Calculations on a free-standing (100) film of 5 cation layers cut from body-centred tetragonal (P42/mnm) GaN (Miller indices referred to a 5.5 × 5.5 × 3.2 Å cell, clean surface) with r2SCAN+rVV10 (remark: not checked against measurements) yield a surface stress along the cell's 3.19 Å edge (positive if tensile) of -1.31 N/m, a surface stress perpendicular to the cell's 3.19 Å edge (positive if tensile) of -1.33 N/m and a magnitude of the shear surface stress along the cell's 3.19 Å edge of 0.00 N/m.